Simulation summary

Within LDA (VWN), MoCu (space group P4/nmm) is found to have a density of states N(E) averaged over approximately EF ± 0.2 eV of 0.611 states/eV per atom and a mean carrier speed at the Fermi energy of 4.156 10⁵ m/s.

An atomically thin sheet of VTi2S4Se2 was studied in LDA, where its density of states N(E) averaged over approximately EF ± 0.2 eV equals 0.575 states/eV per atom, its near-EF spin polarization equals 24.44 % and its maximum local spin moment equals 0.359 Bohr magnetons.

Within PBEsol+SOC, L12 Pt3Ga (space group Pm-3m) (+4.5% uniaxial strain along [001], other dimensions held) is found to have a density of states N(E) averaged over approximately EF ± 0.2 eV of 0.688 states/eV per atom and a mean carrier speed at the Fermi energy of 3.066 10⁵ m/s.

rhombohedral ordered In0.6Ga0.4Sb (space group No. 160) (-0.75% biaxial strain parallel to (0001)) was studied in PBEsol (remark: doubtful), where its density of states N(E) averaged over approximately EF ± 0.2 eV equals 0.029 states/eV per atom.

trigonal MoReS2Te2 (space group No. 156) (+0.8% biaxial strain parallel to (0001)) was studied in LDA, where its density of states N(E) averaged over approximately EF ± 0.2 eV equals 0.450 states/eV per atom.

rhombohedral ZrYS2 (space group No. 166) (at p = 12 GPa) was studied in WC, where its density of states N(E) averaged over approximately EF ± 0.2 eV equals 0.429 states/eV per atom and its mean carrier speed at the Fermi energy equals 7.936 10⁵ m/s.

rhombohedral In2NTe (space group No. 166) was studied in PW91, where its density of states N(E) averaged over approximately EF ± 0.2 eV equals 0.407 states/eV per atom and its mean carrier speed at the Fermi energy equals 6.753 10⁵ m/s.

monoclinic VBiTe4 (space group No. 10) was studied in PBE+D3(BJ), where its density of states N(E) averaged over approximately EF ± 0.2 eV equals 0.609 states/eV per atom, its near-EF spin polarization equals 33.46 % and its maximum local spin moment equals 1.143 Bohr magnetons.

orthorhombic ordered Sn0.5Ge0.5Te (space group No. 31) (-1.5% biaxial strain parallel to (010)) was studied in PBE (remark: doubtful), where its density of states N(E) averaged over approximately EF ± 0.2 eV equals 0.040 states/eV per atom.

hexagonal Co3Ti3GeSi2 (space group No. 174) was studied in LDA, where its density of states N(E) averaged over approximately EF ± 0.2 eV equals 0.789 states/eV per atom.

hexagonal PtWS4 (space group No. 187) was studied in LDA, where its density of states N(E) averaged over approximately EF ± 0.2 eV equals 0.527 states/eV per atom.

Within PBE, orthorhombic Ti3WSi4 (space group No. 25) (under uniaxial strain of -1.5% in the [001] direction) is found to have a density of states N(E) averaged over approximately EF ± 0.2 eV of 0.497 states/eV per atom, an energy relative to the unstrained structure of 1.316 meV/atom and a uniaxial stress (tension positive) of -1.782 GPa.